Crystal, Space group, Theory, ΔHf [eV/atom], expt.
Ba₂Sr₂Bi₃SnO₁₂, "R3̄, No. 148", r2SCAN+rVV10, -2.15, -
PbLa₁₀S₁₆, "P4̄, No. 81", r2SCAN, -2.37, -
Sc2SeS2, Immm, r2SCAN, -2.11, -
indium monosulfide (InS), "P31m, No. 157", r2SCAN, -0.60, InS (Pnnm): formation enthalpy = -133.9 kJ/mol (298 K)
nickel nitride (Ni₃N), "R3̄c, No. 167", PBEsol, -0.04, Ni3N (P6322): formation enthalpy = 0.85 kJ/mol (298 K)
CsBiS2, C2/c, r2SCAN, -0.87, -
PtTaN2, P63/mmc, r2SCAN, -0.58, -
Nd₃HgHf₃SbO₁₄, "P3₁21, No. 152", r2SCAN, -3.17, -